{"formula": "BaSr2V2O8", "sg": "R3m", "xc": "DFT (r2SCAN)", "reciprocal of the direction-averaged inverse hole effective mass [m_0]": 2.373, "Γ-point frequency of the computational cell's topmost phonon branch [cm^-1]": 912.5}
{"formula": "Sc2BiAsO6", "sg": "R3m", "xc": "optB88-vdW", "reciprocal of the direction-averaged inverse hole effective mass [m_0]": 1.835}